Calculated properties

DFT-LDA predicts that tetragonal K₂NaScF₆ (P4/mmm) ((110) biaxial strain, ε = -0.8%) has a computed smallest direct gap of 4.841 eV.

GGA-PBEsol predicts that hexagonal Zr₄ZnAlC₂ (P6̄m2) has a density of states within about 0.2 eV of the Fermi level of 0.650 states/eV per atom.